1. AlB2-type ZrB2: vdW-DF-cx product of resistivity and electron mean free path along the c direction 24.90 10⁻¹⁶ Ω m²
2. NaSnSi (space group P4/nmm), on the lattice of NaAlSi: PBEsol product of resistivity and electron mean free path along the c direction 21.20 10⁻¹⁶ Ω m²
3. TaW (space group P4/mmm), (3+3) SL: r²SCAN product of resistivity and electron mean free path along the c direction 10.74 10⁻¹⁶ Ω m²
4. OsO2 (space group P42/mnm), +3% equibiaxial strain in (001): PBEsol product of resistivity and electron mean free path along the c direction 11.05 10⁻¹⁶ Ω m², elastic strain energy 25.61 meV atom⁻¹, ⟨σ_∥⟩ (tension positive) 11.40 GPa
5. B2 PdCu (space group Pm-3m), +1.2% equibiaxial strain in (001): PBE product of resistivity and electron mean free path along the c direction 10.07 10⁻¹⁶ Ω m², elastic strain energy 1.027 meV atom⁻¹, ⟨σ_∥⟩ (tension positive) 1.000 GPa
6. HfNb2N3 (space group I4/mmm), keeping the HfZr2N3 lattice: r²SCAN product of resistivity and electron mean free path along the c direction 234.3 10⁻¹⁶ Ω m²
7. NbSiAs (space group P4/nmm), -1.2% equibiaxial strain in (001): PBEsol product of resistivity and electron mean free path along the c direction 67.57 10⁻¹⁶ Ω m², elastic strain energy 5.360 meV atom⁻¹, ⟨σ_∥⟩ (tension positive) -4.604 GPa
8. Nb2TaC3 (space group P-3m1), keeping the Hf2TaC3 lattice: r²SCAN product of resistivity and electron mean free path along the c direction 9.017 10⁻¹⁶ Ω m²
9. ordered RuGe0.5Si0.5 (space group P4/mmm): r²SCAN product of resistivity and electron mean free path along the c direction 19.44 10⁻¹⁶ Ω m², Poisson's ratio from the Hill-averaged bulk and shear moduli 0.326, longitudinal sound velocity v_l (polycrystalline) 6.340 km s⁻¹, isotropic aggregate V_S 3.224 km s⁻¹, Debye characteristic temperature from elastic data 457.5 K
10. δ-Al3Ni2, ε_[0001] = +2%, uniaxial: PBEsol product of resistivity and electron mean free path along the c direction 19.63 10⁻¹⁶ Ω m², longitudinal stress in uniaxial tension (+) or compression (−) 5.398 GPa
11. hcp Lu, pressure: 2 GPa: PBEsol product of resistivity and electron mean free path along the c direction 5.671 10⁻¹⁶ Ω m²
12. α-Mg: PBE+D3 product of resistivity and electron mean free path along the c direction 8.998 10⁻¹⁶ Ω m²
13. LiCd2P2 (space group I4/mmm), keeping the LiCu2P2 lattice: r²SCAN product of resistivity and electron mean free path along the c direction 7.641 10⁻¹⁶ Ω m²
14. LaRh2Si2 (space group I4/mmm), keeping the LaCu2Si2 lattice: PBEsol product of resistivity and electron mean free path along the c direction 11.96 10⁻¹⁶ Ω m²
15. L12 LaPd3 (space group Pm-3m), (001) plane strained biaxially by -3.6%, remaining dimensions unchanged: PBEsol product of resistivity and electron mean free path along the c direction 17.52 10⁻¹⁶ Ω m², elastic strain energy 45.99 meV atom⁻¹, ⟨σ_∥⟩ (tension positive) -12.80 GPa
16. Be (space group P63/mmc), +1.2% uniaxial strain along [0001]: LDA product of resistivity and electron mean free path along the c direction 26.97 10⁻¹⁶ Ω m²
17. AgCuSn2 (space group P3m1): r²SCAN product of resistivity and electron mean free path along the c direction 8.752 10⁻¹⁶ Ω m²
18. Ti2NbCN2 (space group I4mm), on the lattice of Ti2VCN2: PBEsol product of resistivity and electron mean free path along the c direction 14.50 10⁻¹⁶ Ω m²
19. hcp Li (space group P63/mmc): PW91 product of resistivity and electron mean free path along the c direction 9.329 10⁻¹⁶ Ω m²
20. rock-salt LaSb, -3% equibiaxial strain in (001): PBE+D3 product of resistivity and electron mean free path along the c direction 85.99 10⁻¹⁶ Ω m²
21. PtCu (space group P-6m2): PBEsol product of resistivity and electron mean free path along the c direction 12.32 10⁻¹⁶ Ω m²
22. Au2AgSn (space group P-6m2): PBEsol product of resistivity and electron mean free path along the c direction 9.669 10⁻¹⁶ Ω m²
23. hcp Sn (space group P63/mmc): PBE+D3(BJ) product of resistivity and electron mean free path along the c direction 6.664 10⁻¹⁶ Ω m², energy referenced to the white-tin (A5) structure 16.36 meV atom⁻¹
24. SrIn2 (space group P63/mmc): PBEsol product of resistivity and electron mean free path along the c direction 129.8 10⁻¹⁶ Ω m²
25. gamma-TiAl, (1+1) SL: PBEsol product of resistivity and electron mean free path along the c direction 10.02 10⁻¹⁶ Ω m²
26. Ti3AlC (space group Pm-3m), -2.25% biaxial strain in the (001) plane: PBEsol product of resistivity and electron mean free path along the c direction 12.99 10⁻¹⁶ Ω m², elastic strain energy 18.61 meV atom⁻¹, ⟨σ_∥⟩ (tension positive) -9.715 GPa
27. YLi2B2C (space group I4/mmm): PBEsol product of resistivity and electron mean free path along the c direction 33.40 10⁻¹⁶ Ω m²
28. L12 Ni3Si, ε_[111] = -0.8%, uniaxial: PBEsol product of resistivity and electron mean free path along the c direction 23.89 10⁻¹⁶ Ω m², elastic strain energy 0.773 meV atom⁻¹, longitudinal stress in uniaxial tension (+) or compression (−) -3.011 GPa
29. cubic antiperovskite MgCNi3, +2% equibiaxial strain in (001): PBEsol product of resistivity and electron mean free path along the c direction 11.75 10⁻¹⁶ Ω m², elastic strain energy 9.825 meV atom⁻¹, ⟨σ_∥⟩ (tension positive) 7.119 GPa
30. ZrGeSb (space group P4/nmm): PBEsol product of resistivity and electron mean free path along the c direction 63.01 10⁻¹⁶ Ω m²
31. TiTaWC3 (space group I4mm): r2SCAN+SOC product of resistivity and electron mean free path along the c direction 20.98 10⁻¹⁶ Ω m²
32. TiMoSi (space group P3m1): PBEsol product of resistivity and electron mean free path along the c direction 19.30 10⁻¹⁶ Ω m²